Calculations on MnRuIrAl (F-43m, #216) with r2SCAN yield an electronic density of states at the Fermi level N(EF) of 0.49 per eV per atom.
With r2SCAN+rVV10, we obtain for La6SiP2S3 (C2/m, #12) an electronic density of states at the Fermi level N(EF) of 0.32 per eV per atom.
Calculations on Ba2Sr6Ca3 (R-3m, #166) with r2SCAN yield an electronic density of states at the Fermi level N(EF) of 0.77 per eV per atom.
Calculations on LaY2Ag2Al7 (R-3m, #166) with r2SCAN yield an electronic density of states at the Fermi level N(EF) of 0.39 per eV per atom.
Calculations on Mg4Pd2Zn (P4/mmm, #123) with r2SCAN yield an electronic density of states at the Fermi level N(EF) of 0.30 per eV per atom.
Calculations on FeNi5Pt2 (Pbam) with r2SCAN yield an electronic density of states at the Fermi level N(EF) of 0.71 per eV per atom.
Calculations on Ni2Te3 (R-3m, #166) with r2SCAN+rVV10 yield an electronic density of states at the Fermi level N(EF) of 0.53 per eV per atom.
Calculations on Y2RhAgGa4 (Amm2, #38) with r2SCAN yield an electronic density of states at the Fermi level N(EF) of 0.40 per eV per atom.